First-principles data

We ran evGW0 from r²SCAN on ZnHfN2 [No. 33] and found that its Eg^dir (evGW₀) is 4.44 eV.
When MnNi3Ga [No. 15] is calculated with r²SCAN, the G is 60 GPa and the modulus of elasticity in tension is 163 GPa.